Computed values

Formula, Symmetry, System, Theory, Lattice thermal conductivity (a) [W/(m K)], Lattice thermal conductivity (b) [W/(m K)], Lattice thermal conductivity (c) [W/(m K)]
CuInHfS4, Imma, at 300 K, r2SCAN meta-GGA, 4.2, 2.9, 3.2